| Crystal | Symmetry | Case | Functional | Remark | Result |
|---|---|---|---|---|---|
| Ag9Al2Sn | P4/mmm | - | PBEsol | - | density of states within about 0.4 eV of the Fermi level 0.292 states/eV per atom |
| MgZr2 | C2/m | - | HISS | - | density of states within about 0.4 eV of the Fermi level 0.434 states/eV per atom |
| MoCoGa | I4mm | neutral Co vacancy (VCo), 27-atom cell | r²SCAN | doubtful | density of states within about 0.4 eV of the Fermi level 0.514 states/eV per atom; spin polarisation near the Fermi level 8.55 %; net spin moment of the cell 2.179 μB; largest spin moment on one atom 1.285 μB |
| W2Re2MoS6Se4 | Cm | - | r2SCAN+D3(BJ) | - | density of states within about 0.4 eV of the Fermi level 0.315 states/eV per atom; energy of mixing from W2Mo3S6Se4 and W2Re3S6Se4 in the Cm structure 18.44 meV/atom |
| Pt4Cu3 | R3 | Pd incorporated on the Pt sublattice (PdPt) (site 1 of 2), 1 in 16 | PBEsol | - | density of states within about 0.4 eV of the Fermi level 0.810 states/eV per atom |
| MgScGa | P63/mmc | - | HSE06 | - | density of states within about 0.4 eV of the Fermi level 0.228 states/eV per atom |
| Zr2Ti2CrN5 | I4/mmm | - | HSE06 | - | density of states within about 0.4 eV of the Fermi level 0.294 states/eV per atom; spin polarisation near the Fermi level 7.37 %; largest spin moment on one atom 2.939 μB |
| ZrTaSeTe3 | P3m1 | neutral antisite Te on the Ta sublattice (TeTa), 24-atom cell | r2SCAN+D3(BJ) | - | density of states within about 0.4 eV of the Fermi level 0.413 states/eV per atom |
| ZrCuSn | P31m | neutral Sn vacancy (VSn) (6-fold site), 27-atom cell | PBEsol | - | density of states within about 0.4 eV of the Fermi level 0.533 states/eV per atom |
| Fe13Ge3 | Pm-3m | Os incorporated on the Fe sublattice (OsFe) (site 2 of 4), 1 in 26 | SCAN+rVV10 | - | density of states within about 0.4 eV of the Fermi level 0.730 states/eV per atom; spin polarisation near the Fermi level -36.07 %; net spin moment of the cell 63 μB; largest spin moment on one atom 2.756 μB |
| Ba2LiOsO6 | Fm-3m | - | PBEsol | - | density of states within about 0.4 eV of the Fermi level 0.516 states/eV per atom |
| Nb2V3Rh | P63/mmc | Mo incorporated on the vanadium sublattice (Mo_V), 5.56% Mo | rev-vdW-DF2 | - | density of states within about 0.4 eV of the Fermi level 1.113 states/eV per atom |
| BaCa4Zn | P4/mmm | - | PBEsol | - | density of states within about 0.4 eV of the Fermi level 1.183 states/eV per atom |
| Nb5SnGe2 | Fmmm | - | SOGGA | - | density of states within about 0.4 eV of the Fermi level 0.466 states/eV per atom |
| NbWMoS6 | P3m1 | neutral antisite Nb on the Mo sublattice (NbMo), 36-atom cell | HSE06+D3(BJ) | - | density of states within about 0.4 eV of the Fermi level 0.283 states/eV per atom |
| Sn3Ge2Si3 | P3m1 | - | PBEsol | - | density of states within about 0.4 eV of the Fermi level 0.185 states/eV per atom |
| Ba4Mg3Ag | P4/mmm | In incorporated on the Mg sublattice (InMg) (14-fold site), 1 in 12 | PBEsol | - | density of states within about 0.4 eV of the Fermi level 0.924 states/eV per atom |
| TaWS2Se2 | P3m1 | Sb substituting for W, 1 in 4 | MS0 | - | density of states within about 0.4 eV of the Fermi level 0.433 states/eV per atom |
| LaRh2NiGa4 | R-3m | neutral La vacancy (VLa), 32-atom cell | HSE12 | - | density of states within about 0.4 eV of the Fermi level 0.312 states/eV per atom |
| Y2Sc3 | I4/mmm | Ta incorporated on the Sc sublattice (TaSc) (next to 8 Sc and 4 Y), 1 in 15 | HSE06 | - | density of states within about 0.4 eV of the Fermi level 1.243 states/eV per atom |
| Zr4CO | Pnc2 | neutral C vacancy, 24-atom cell | MS-PBEl | - | density of states within about 0.4 eV of the Fermi level 0.700 states/eV per atom |
| BaCa4Mg | P4/mmm | Sn incorporated on the Mg sublattice (SnMg), 1 in 4 | PBEsol | - | density of states within about 0.4 eV of the Fermi level 1.164 states/eV per atom |
| Cu7GaSi2 | I4/mmm | Pb substituting for Ga, 1 in 5 | r2SCAN+SOC | - | density of states within about 0.4 eV of the Fermi level 0.291 states/eV per atom |
| In2GaSbP2 | C2/m | - | LDA | - | density of states within about 0.4 eV of the Fermi level 0.442 states/eV per atom |
| Sr3CaFe4O12 | Amm2 | Ba incorporated on the Sr sublattice (BaSr) (site 3 of 3), 1 in 6 | r²SCAN | - | density of states within about 0.4 eV of the Fermi level 0.166 states/eV per atom; spin polarisation near the Fermi level -5.57 %; net spin moment of the cell 30.68 μB; largest spin moment on one atom 3.274 μB |
| Ga3B5N4As4 | Cm | neutral N vacancy (VN) (site 1 of 4), 32-atom cell | AM05 | - | density of states within about 0.4 eV of the Fermi level 0.111 states/eV per atom |
| IrNiSe4 | C2/m | neutral Se vacancy (VSe) (next to 2 Ir and 1 Ni), 36-atom cell | r2SCAN+D3(BJ) | - | density of states within about 0.4 eV of the Fermi level 0.403 states/eV per atom |
| CaScS2 | R-3m | Cd incorporated on the Ca sublattice (CdCa), 1 in 7 | MGGAC | - | density of states within about 0.4 eV of the Fermi level 0.439 states/eV per atom |
| In3Se4 | R-3m | Ag incorporated on the In sublattice (AgIn) (3-fold site), 1 in 12 | rVV10 | - | density of states within about 0.4 eV of the Fermi level 0.231 states/eV per atom |
| Sr4Cu4Sc3AlN4 | I4mm | - | BLYP | - | density of states within about 0.4 eV of the Fermi level 0.293 states/eV per atom |
| UAsS | I4/mmm | neutral S vacancy (VS), 30-atom cell | HSE06 | doubtful: the cells may be in different spin or electronic states, so their differences needn't come from the stated change | density of states within about 0.4 eV of the Fermi level 0.343 states/eV per atom; spin polarisation near the Fermi level 43.51 %; net spin moment of the cell 25.88 μB; largest spin moment on one atom 2.413 μB |
| Sc2Zr3Zn2 | R3m | neutral Zn vacancy (VZn) (next to 4 Sc, 3 Zn and 4 Zr), 28-atom cell | PBEsol | - | density of states within about 0.4 eV of the Fermi level 0.844 states/eV per atom |